Relaxed structures from a DFT study of the Al vacancy at the Al core of the 90° Shockley partial in AlAs (F-43m)

They can include metastable forms and reference structures, such as a clean host or a free molecule. Learned potentials proposed many of the starting structures, and made any amorphous part.

The defect in the dipole's cell (Al287As288, charge -1), relaxed in r2SCAN:
575
Lattice="19.6482 -19.728 0.0167 22.0094 19.728 -0.0284 0 0 16.0645" pbc="T T T"
As 20.468 -16.852 0.022
Al 22.774 -16.025 0.03
As 15.689 -13.564 0.019
As 22.65 -13.561 0.017
Al 18.019 -12.737 0.019
Al 24.941 -12.699 0.011
As 10.993 -10.269 0.031
As 17.984 -10.273 0.012
As 24.905 -10.246 0.003
Al 20.308 -9.452 0.009
Al 13.332 -9.433 0.008
As 20.343 -6.988 0.004
As 27.233 -6.991 0.001
Al 22.661 -6.159 0.001
Al 29.543 -6.211 0.021
Al 8.675 -6.057 0.029
As 36.293 -3.795 -0.004
As 29.609 -3.741 0.016
As 8.644 -3.576 0.034
Al 3.867 -2.851 0.028
As 18.498 -0.428 -0.006
Al 1.164 0.421 0.03
Al 13.547 0.511 0.007
As 35.484 2.83 0.015
As 7.691 2.922 0.006
As 21.155 2.871 -0.01
Al 16.522 3.661 -0.008
Al 23.49 3.716 -0.009
Al 37.815 3.703 -0.005
Al 9.956 3.796 0.042
As 16.687 6.127 0
As 30.648 6.117 0.043
As 23.623 6.177 -0.001
Al 12.163 6.991 -0.013
Al 18.991 6.96 -0.003
Al 25.956 7.002 0.007
Al 32.99 6.972 0.011
As 12.163 9.434 -0.01
As 19.051 9.424 0.006
As 26.013 9.47 0.005
Al 14.462 10.218 0.028
Al 21.354 10.27 -0.001
Al 28.345 10.313 0.019
As 21.337 12.736 -0.004
As 28.351 12.789 0.004
Al 16.731 13.483 -0.001
Al 23.649 13.572 -0.004
As 23.553 16.034 -0.013
Al 18.903 16.829 -0.016
As 3.514 -0.405 0.097
Al 8.387 0.53 0.147
Al 30.629 3.635 0.101
As 14.44 12.668 0.074
Al 31.928 -3.017 0.23
As 32.484 -0.609 0.743
As 34.789 -0.616 1.756
As 12.246 -3.608 1.92
As 28.844 -0.468 1.939
As 14.914 -0.369 1.927
Al 24.336 0.431 1.929
As 16.997 -16.847 2.021
Al 19.316 -16.018 2.027
As 19.187 -13.561 2.023
As 26.083 -13.517 2.002
Al 14.486 -12.767 2.027
Al 21.502 -12.739 2.022
As 14.482 -10.288 2.022
As 21.46 -10.278 2.014
As 28.34 -10.259 2.001
Al 30.657 -9.518 2.01
Al 9.83 -9.397 2.042
Al 16.818 -9.45 2.021
Al 23.766 -9.447 2.014
As 30.649 -7.081 2.014
As 16.858 -6.981 2.019
As 23.793 -6.988 2.007
As 9.85 -6.909 2.038
Al 19.194 -6.161 2.011
Al 26.101 -6.179 2.005
Al 12.2 -6.07 1.974
As 19.32 -3.699 2.009
As 26.196 -3.715 1.997
As 5.098 -3.642 2.038
Al 35.161 -3.048 2.02
Al 21.655 -2.863 1.997
Al 28.503 -2.929 2.015
Al 14.63 -2.816 1.976
As 21.98 -0.41 1.975
Al 17.291 0.407 1.953
Al 39.353 0.43 1.977
As 10.894 2.741 1.984
As 4.269 2.872 2.014
As 17.676 2.852 1.987
As 24.669 2.88 1.986
Al 34.203 3.584 2.026
Al 13.058 3.732 2.015
Al 19.995 3.688 1.989
Al 27.04 3.684 2
Al 6.535 3.759 1.995
As 34.152 6.079 2.009
As 13.27 6.187 2.005
As 20.145 6.15 2.002
As 27.131 6.153 2.009
Al 8.731 7.026 1.97
Al 15.566 6.959 2.012
Al 22.459 6.995 2.004
As 15.608 9.413 2.029
As 22.52 9.461 2.007
As 29.515 9.45 2.027
Al 17.901 10.241 2.014
Al 24.841 10.299 2.01
As 17.877 12.7 2.016
As 24.837 12.767 2.005
Al 20.168 13.545 2.004
Al 27.165 13.618 2.014
As 20.061 16.007 1.991
Al 22.354 16.851 1.99
As 22.028 19.306 1.992
Al 32.941 -6.307 2.123
Al 7.445 -2.755 2.079
Al 4.78 0.439 2.051
Al 29.479 6.965 2.052
As 7.21 -0.295 2.172
As 31.763 2.784 2.155
As 32.9 -3.869 2.266
Al 31.079 0.413 2.473
As 11.606 -0.36 3.6
As 38.141 -0.424 3.927
Al 27.689 0.419 3.894
Al 35.758 0.415 3.894
Al 9.902 3.81 3.902
As 20.468 -16.855 4.032
Al 22.774 -16.029 4.038
As 15.687 -13.574 4.029
As 22.644 -13.57 4.03
Al 18.017 -12.744 4.028
Al 24.943 -12.741 4.023
As 10.994 -10.281 4.041
As 17.987 -10.282 4.023
As 24.891 -10.286 4.021
Al 20.309 -9.457 4.021
Al 27.192 -9.486 4.013
Al 13.324 -9.411 4.024
As 20.347 -6.995 4.013
As 27.188 -7.044 4.015
As 13.345 -6.929 4.008
Al 29.505 -6.335 4.022
Al 22.661 -6.161 4.012
Al 15.693 -6.113 4.018
As 29.495 -3.914 4.007
As 36.299 -3.772 4.05
As 22.783 -3.7 4.002
As 15.78 -3.642 4.015
Al 3.836 -2.863 4.03
Al 18.153 -2.855 4.006
Al 25.098 -2.874 4
Al 11.219 -2.693 3.997
As 3.521 -0.408 4.004
As 18.433 -0.402 3.991
As 25.383 -0.417 3.966
Al 1.184 0.422 3.998
Al 13.857 0.374 4.027
Al 20.81 0.419 3.981
As 14.267 2.845 3.966
As 28.2 2.843 4.03
As 21.157 2.869 3.989
As 35.462 2.856 4.013
As 7.588 3.034 4.036
Al 16.552 3.67 4.003
Al 23.494 3.705 3.991
Al 37.811 3.695 3.993
As 16.701 6.134 4.016
As 23.627 6.171 4.005
As 9.846 6.26 3.987
Al 12.146 7.016 4.001
Al 19 6.963 4.012
Al 25.96 6.999 4.013
Al 32.991 6.959 4.024
As 19.052 9.424 4.017
As 12.153 9.458 4.015
As 26.019 9.472 4.015
Al 14.466 10.204 4.043
Al 21.353 10.268 4.015
Al 28.352 10.32 4.027
As 21.33 12.731 4.011
As 28.37 12.803 4.018
Al 16.731 13.497 4.032
Al 23.64 13.565 4.009
As 23.532 16.024 3.999
Al 18.9 16.849 3.99
Al 8.695 -6.005 4.052
As 8.737 -3.506 4.072
As 30.644 6.109 4.084
As 14.457 12.644 4.089
Al 30.615 3.628 4.151
Al 31.708 -3.04 4.267
Al 8.101 0.641 4.332
As 31.187 -0.621 4.798
Al 10.421 0.574 5.451
As 28.867 -0.613 5.778
As 34.821 -0.479 5.935
Al 39.336 0.417 5.944
As 10.956 2.95 5.942
As 16.974 -16.858 6.032
Al 19.299 -16.031 6.038
As 19.177 -13.571 6.038
Al 14.522 -12.733 6.039
Al 21.493 -12.749 6.037
As 14.5 -10.266 6.026
As 21.45 -10.287 6.032
As 28.336 -10.257 6.027
Al 23.756 -9.457 6.025
Al 30.65 -9.501 6.042
Al 16.832 -9.441 6.027
As 16.87 -6.978 6.011
As 23.777 -7 6.023
Al 19.203 -6.157 6.016
Al 26.085 -6.206 6.024
Al 12.197 -6.08 6.041
As 26.156 -3.752 6.018
As 5.021 -3.704 6.039
As 19.329 -3.697 6
Al 28.466 -3.034 6.003
Al 21.662 -2.861 6.007
Al 35.138 -2.945 6.04
Al 7.338 -2.817 6.042
As 21.977 -0.408 5.981
Al 17.313 0.411 6.04
Al 24.308 0.442 5.982
As 4.226 2.871 6.045
As 17.715 2.858 6.002
As 24.649 2.889 6.007
Al 13.237 3.729 5.98
Al 20.025 3.689 6.004
Al 27.009 3.704 6.013
As 13.281 6.187 5.999
As 20.158 6.153 6.016
As 27.119 6.167 6.027
As 34.2 6.156 6.031
Al 8.712 7.024 5.996
Al 15.58 6.969 6.026
Al 22.468 6.987 6.015
As 22.516 9.45 6.021
As 29.509 9.458 6.041
Al 17.909 10.237 6.026
Al 24.834 10.277 6.023
As 17.888 12.691 6.029
As 24.808 12.738 6.019
Al 20.172 13.555 6.017
Al 27.13 13.57 6.018
As 20.06 16.019 6.002
Al 22.355 16.858 6.005
As 22.048 19.319 5.978
As 26.063 -13.518 6.054
Al 9.831 -9.411 6.05
As 30.647 -7.059 6.052
As 9.847 -6.926 6.051
Al 32.95 -6.298 6.108
As 12.253 -3.611 6.052
Al 14.642 -2.794 6.056
As 6.768 -0.42 6.132
As 14.938 -0.346 6.125
Al 4.505 0.409 6.085
Al 34.281 3.693 6.057
Al 6.499 3.758 6.05
Al 29.466 6.982 6.068
As 15.611 9.421 6.05
As 32.918 -3.856 6.195
As 31.943 2.834 6.175
Al 32.598 0.454 6.487
As 10.211 -0.429 7.728
As 25.524 -0.406 7.94
Al 27.916 0.425 7.91
Al 35.984 0.394 7.898
Al 18.02 -12.74 8.049
Al 24.926 -12.698 8.045
As 17.986 -10.276 8.04
As 24.899 -10.245 8.039
Al 20.308 -9.451 8.039
Al 13.334 -9.445 8.041
Al 27.207 -9.441 8.03
As 13.38 -6.98 8.018
As 20.343 -6.986 8.031
As 27.229 -6.985 8.036
Al 15.723 -6.154 8.026
Al 22.66 -6.154 8.03
As 36.294 -3.793 8.029
As 15.853 -3.699 8.009
As 22.786 -3.687 8.02
As 29.608 -3.741 8.048
Al 18.204 -2.87 8.018
Al 25.106 -2.856 8.018
Al 10.853 -2.8 7.955
As 18.559 -0.426 7.985
As 38.297 -0.432 7.989
Al 20.872 0.423 7.993
As 35.485 2.828 8.048
As 7.631 2.874 8.031
As 21.174 2.876 8.016
As 28.225 2.864 8.003
As 14.395 3.023 8.007
Al 23.501 3.715 8.019
Al 37.817 3.699 8.028
Al 9.885 3.771 7.953
Al 16.674 3.757 8.018
As 9.848 6.22 7.993
As 16.749 6.201 8.033
As 23.624 6.173 8.029
Al 12.155 6.985 8.007
Al 19.041 7.003 8.029
Al 25.955 6.989 8.038
Al 32.989 6.965 8.043
As 12.156 9.429 8.022
As 19.069 9.456 8.038
As 25.999 9.452 8.037
Al 21.368 10.285 8.03
As 21.334 12.745 8.029
As 28.307 12.74 8.036
Al 16.731 13.484 8.031
Al 23.643 13.57 8.028
As 23.53 16.028 8.02
Al 18.905 16.83 8.017
As 20.443 -16.858 8.055
Al 22.744 -16.027 8.06
As 15.691 -13.568 8.05
As 22.637 -13.563 8.051
As 10.993 -10.277 8.063
Al 29.542 -6.211 8.053
Al 8.621 -6.131 8.059
As 8.53 -3.679 8.065
Al 3.835 -2.863 8.056
As 3.463 -0.417 8.132
Al 1.129 0.414 8.066
Al 7.937 0.397 8.105
Al 30.626 3.633 8.132
As 30.646 6.114 8.074
Al 14.458 10.218 8.058
Al 28.328 10.278 8.05
As 14.439 12.668 8.106
Al 13.961 0.621 8.23
Al 31.927 -3.016 8.261
As 32.481 -0.609 8.773
Al 11.655 0.62 9.368
As 34.792 -0.615 9.794
As 12.275 -3.601 9.899
As 26.068 -13.528 10.035
As 21.457 -10.277 10.048
As 28.335 -10.262 10.031
Al 30.652 -9.519 10.04
Al 23.762 -9.443 10.048
As 30.647 -7.082 10.047
As 16.866 -6.989 10.045
As 23.789 -6.983 10.039
Al 19.199 -6.161 10.042
Al 26.097 -6.173 10.039
Al 12.207 -6.079 9.989
As 19.332 -3.697 10.036
As 26.192 -3.709 10.029
Al 21.665 -2.856 10.028
Al 28.501 -2.927 10.046
Al 14.707 -2.826 10
As 28.837 -0.465 9.97
As 15.269 -0.429 10.033
As 21.995 -0.403 10.008
Al 17.534 0.405 10.031
Al 24.345 0.434 9.963
Al 39.36 0.428 10.024
As 4.235 2.864 10.046
As 10.963 2.939 9.959
As 17.752 2.868 10.029
As 24.671 2.883 10.023
Al 6.499 3.747 10.011
Al 20.05 3.704 10.033
Al 27.041 3.685 10.035
Al 13.226 3.795 9.993
As 34.152 6.076 10.043
As 13.291 6.235 10.033
As 20.17 6.164 10.037
As 27.131 6.153 10.044
Al 8.711 7.023 9.992
Al 15.597 6.987 10.041
Al 22.477 7.001 10.04
As 22.523 9.464 10.041
Al 17.91 10.254 10.047
Al 24.841 10.293 10.044
As 24.822 12.757 10.04
Al 20.171 13.551 10.04
Al 27.146 13.596 10.046
As 20.061 16.011 10.029
Al 22.354 16.853 10.031
As 16.996 -16.849 10.059
Al 19.313 -16.02 10.069
As 19.185 -13.562 10.059
Al 14.488 -12.775 10.06
Al 21.498 -12.74 10.059
As 14.486 -10.298 10.053
Al 16.822 -9.457 10.05
Al 9.834 -9.405 10.075
As 9.852 -6.917 10.064
As 5.052 -3.67 10.072
Al 35.163 -3.047 10.055
Al 7.382 -2.794 10.106
Al 4.678 0.42 10.12
Al 34.203 3.581 10.059
Al 29.48 6.962 10.087
As 15.615 9.434 10.062
As 29.516 9.446 10.06
As 17.88 12.71 10.051
As 22.04 19.31 10.057
Al 32.94 -6.307 10.156
As 31.76 2.784 10.188
As 32.9 -3.868 10.298
As 7.05 -0.348 10.258
Al 31.075 0.413 10.503
As 11.819 -0.408 11.634
Al 27.687 0.42 11.93
Al 35.759 0.415 11.927
Al 27.191 -9.485 12.044
As 20.346 -6.993 12.048
As 27.186 -7.043 12.046
As 13.354 -6.936 12.025
Al 22.66 -6.157 12.046
Al 15.709 -6.136 12.05
As 29.494 -3.913 12.038
As 15.819 -3.672 12.043
As 22.782 -3.696 12.038
Al 18.187 -2.859 12.041
Al 25.098 -2.87 12.036
Al 11.229 -2.77 11.963
As 25.381 -0.412 12.008
As 38.141 -0.424 11.968
Al 14.091 0.38 11.997
As 14.302 2.86 11.989
As 21.175 2.876 12.048
As 35.462 2.857 12.048
As 7.57 2.995 12.041
Al 16.593 3.682 12.024
Al 23.508 3.712 12.038
Al 37.811 3.694 12.031
Al 9.853 3.802 11.979
As 16.713 6.144 12.046
As 9.851 6.248 11.991
As 23.635 6.177 12.046
Al 12.149 7.02 12.034
Al 19.013 6.97 12.043
Al 25.967 7.005 12.05
As 12.15 9.46 12.047
Al 21.359 10.273 12.049
As 21.334 12.736 12.047
As 28.377 12.812 12.049
Al 23.644 13.569 12.047
As 23.537 16.029 12.04
Al 18.901 16.85 12.028
As 20.473 -16.855 12.076
Al 22.779 -16.031 12.085
As 15.688 -13.574 12.065
As 22.644 -13.572 12.068
Al 18.016 -12.744 12.064
Al 24.941 -12.741 12.059
As 10.996 -10.281 12.077
As 17.987 -10.282 12.058
As 24.889 -10.286 12.052
Al 20.309 -9.456 12.055
Al 13.327 -9.418 12.051
Al 29.503 -6.334 12.054
Al 8.705 -6.005 12.075
As 36.3 -3.772 12.085
As 8.743 -3.494 12.081
Al 3.841 -2.86 12.08
As 3.548 -0.403 12.133
As 18.543 -0.412 12.097
Al 1.201 0.423 12.076
Al 20.885 0.421 12.053
As 28.199 2.844 12.066
As 30.644 6.11 12.12
Al 32.992 6.958 12.058
As 19.057 9.431 12.05
As 26.024 9.478 12.05
Al 14.466 10.206 12.078
Al 28.358 10.326 12.06
As 14.456 12.645 12.123
Al 16.731 13.497 12.068
Al 30.615 3.629 12.185
Al 31.707 -3.041 12.299
Al 8.131 0.606 12.332
As 31.185 -0.621 12.83
Al 10.485 0.6 13.387
As 28.867 -0.613 13.811
As 19.333 -3.702 14.048
As 12.283 -3.613 14.041
Al 28.466 -3.035 14.036
As 34.817 -0.48 13.965
Al 24.323 0.443 14.037
Al 39.336 0.42 13.984
As 10.924 2.981 13.977
Al 13.203 3.736 13.986
As 13.278 6.189 14.028
Al 8.728 7.017 14.022
As 20.064 16.018 14.038
Al 22.36 16.859 14.046
As 22.045 19.318 14.032
As 16.979 -16.856 14.069
Al 19.306 -16.028 14.079
As 19.179 -13.568 14.075
As 26.079 -13.519 14.08
Al 14.521 -12.729 14.072
Al 21.495 -12.747 14.074
As 14.499 -10.262 14.06
As 21.451 -10.285 14.066
As 28.342 -10.262 14.051
Al 23.757 -9.456 14.058
Al 30.652 -9.499 14.077
Al 9.835 -9.399 14.085
Al 16.832 -9.443 14.064
As 30.647 -7.057 14.084
As 16.871 -6.981 14.055
As 23.777 -7 14.056
As 9.858 -6.908 14.079
Al 32.949 -6.298 14.142
Al 19.204 -6.161 14.056
Al 26.085 -6.207 14.056
Al 12.213 -6.084 14.052
As 26.156 -3.753 14.052
As 5.075 -3.667 14.075
Al 21.666 -2.864 14.05
Al 35.137 -2.945 14.073
Al 7.405 -2.773 14.096
Al 14.669 -2.83 14.062
As 21.999 -0.413 14.061
Al 17.32 0.41 14.088
As 4.268 2.874 14.083
As 17.679 2.856 14.055
As 24.656 2.892 14.052
Al 20.005 3.688 14.05
Al 27.013 3.709 14.052
Al 34.28 3.695 14.09
Al 6.54 3.759 14.085
As 20.149 6.151 14.054
As 27.124 6.173 14.064
As 34.2 6.158 14.065
Al 15.577 6.964 14.055
Al 22.464 6.991 14.053
Al 29.469 6.99 14.103
As 15.611 9.416 14.083
As 22.521 9.455 14.056
As 29.514 9.469 14.076
Al 17.908 10.233 14.06
Al 24.842 10.29 14.058
As 17.889 12.687 14.063
As 24.831 12.756 14.053
Al 20.173 13.553 14.053
Al 27.157 13.6 14.055
As 32.916 -3.855 14.228
As 14.926 -0.377 14.156
Al 4.659 0.424 14.177
As 31.943 2.835 14.208
As 6.997 -0.356 14.307
Al 32.598 0.455 14.518
As 10.933 -0.237 15.717
Al 27.924 0.424 15.946
Al 35.977 0.396 15.926
Al 11.005 -2.698 15.988
As 25.537 -0.411 15.984
As 38.285 -0.434 16.018
Al 20.832 0.42 16.046
As 28.231 2.864 16.037
As 9.864 6.241 16.022
Al 27.215 -9.448 16.06
As 13.372 -6.965 16.054
Al 15.717 -6.146 16.065
As 15.831 -3.69 16.062
As 22.788 -3.694 16.06
Al 18.185 -2.877 16.057
Al 25.109 -2.86 16.054
As 14.186 2.908 16.054
